r2SCAN+rVV10//rev-vdW-DF2 run on CHC(O)CHCC(C)CC adsorbed on Ru(10-11) (remark: the same calculation in rev-vdW-DF2 missed its lab check) finished: ΔE_form with CH₄, H₂O and H₂ gases as the energy reference = 10.05 eV
rev-vdW-DF2 run on NH₂NH on F/Mo(110) at an F precoverage of 10.7 atoms/nm², lateral cell area: 1.12 nm² (remark: this method missed its lab check on clean surfaces; the layer has a lower arrangement that the search missed) finished: formation energy relative to NH₃(g) and H₂(g) = -0.37 eV, shift in adsorption energy vs. the clean surface (positive if weaker) = 0.02 eV
optB88-vdW//rev-vdW-DF2 run on SiI on the Ni/Si-terminated NiSi(010) surface (b < a < c setting) (remark: the same calculation in rev-vdW-DF2 missed its lab check) finished: ΔE_form with SiH₄, HI and H₂ gases as the energy reference = -1.83 eV
optB88-vdW//rev-vdW-DF2 run on CH₃C(C)CH₃/Rh(111) (remark: the same calculation in rev-vdW-DF2 missed its lab check) finished: formation energy relative to CH₄(g) and H₂(g) = 2.42 eV
r2SCAN meta-GGA run on substitutional Cl at the O site in low-density amorphous InGaZnO₄ (ρ = 4.75 g/cm³), O site originally coordinated by Zn (2.06 Å) and two In (2.07, 2.09 Å), E_F at the CBM, referenced to ½Cl₂ and ½O₂ (remark: a learned potential made the glass; not checked against measurements; one site in one model; the ion has left its site, so it's more like an interstitial near a neutral vacancy) finished: E_f (q = -1) = 1.07 eV
r2SCAN+rVV10//rev-vdW-DF2 run on SiH2I adsorbed on Si-terminated hexagonal MoSi2(10-11) (remark: the same calculation in rev-vdW-DF2 missed its lab check; the surface itself rearranges; some starts fell apart, so it may be short-lived) finished: ΔE_form with SiH₄, HI and H₂ gases as the energy reference = -1.87 eV
rev-vdW-DF2 run on Ti(CH3CH(CH3)O) adsorbed on Si-terminated C49-TiSi2(021) (axes a < c < b) (remark: this method missed its lab check) finished: formation energy ΔE_f with respect to solid titanium and gaseous CH₄, H₂O and H₂ = -0.48 eV
HISS run on N vacancy near the interface of SiO₂ on Si₃N₄, 3.1 Å deep in amorphous Si₃N₄ measured from interface 1, site bonded to 3 Si atoms, Fermi level at its own VBM, N₂ molecules as reservoir (remark: one site in one model; not checked against measurements) finished: E_f (q = +3) = 0.12 eV, E_f (q = +2) = 1.09 eV, E_f (q = +1) = 1.84 eV, E_f (q = 0) = 4.24 eV, E_f (q = -1) = 7.59 eV
HISS run on an O vacancy holding one H in amorphous In-Ga oxide (In:Ga = 1:2), mean over sites, Fermi level at the conduction band minimum, against ½O2 and ½H2 (remark: a learned potential made the glass; not checked against measurements) finished: E_f (q = +1) = 4.05 eV
HSE06 hybrid DFT run on F_i defect in amorphous In-Ga-Zn oxide, cation ratio In:Ga:Zn = 1:4:1, site where it relaxes to a fluoride ion in charge state -1, F coordinated to two Ga atoms at 1.91 and 2.09 Å, E_F at the CBM, relative to ½F₂ (remark: a learned potential made the glass; not checked against measurements; one site in one model) finished: E_f (q = -1) = -3.48 eV
RPBE//rev-vdW-DF2 run on CHC adsorbed on HfN(100) exposing both Hf and N atoms (remark: the same calculation in rev-vdW-DF2 missed its lab check; the program warned about an electronic state) finished: formation energy relative to CH₄(g) and H₂(g) = 3.54 eV
rev-vdW-DF2 run on OH adsorbed on Al/Ni-terminated NiAl(110) (remark: this method missed its lab check) finished: formation energy relative to H₂O(g) and H₂(g) = -0.73 eV
HISS run on V_O filled by one H in amorphous Ga-Zn-O, Ga:Zn = 5:1, site-averaged, Fermi level at the conduction band minimum (n-type limit), ½O₂ and ½H₂ references (remark: a learned potential made the glass; not checked against measurements) finished: E_f (q = +1) = 4.74 eV, E_f (q = -1) = 4.31 eV
r2SCAN+rVV10//rev-vdW-DF2 run on CH₃CH/Ir(111) (remark: the same calculation in rev-vdW-DF2 missed its lab check) finished: formation energy relative to CH₄(g) and H₂(g) = 1.15 eV
optB88-vdW//rev-vdW-DF2 run on SiFCH₃ on the Si-terminated PtSi(011) surface (axes b < a < c) (remark: the same calculation in rev-vdW-DF2 missed its lab check) finished: formation energy (gas-phase reference states: CH₄, SiH₄, HF, H₂) = -1.55 eV
DD-PBE0 run on N_O defect in a-In-Ga-Zn-O with a cation ratio of In:Ga:Zn = 1:1:4, site: O, original coordination: 2 Ga (1.84, 1.88 Å) + 2 Zn (2.02, 2.25 Å), Fermi level: CBM, reference states: ½N₂ and ½O₂ (remark: a learned potential made the glass; not checked against measurements, and a related check on crystals missed; a single hole may be bound too weakly; one site in one model) finished: E_f (q = 0) = 4.66 eV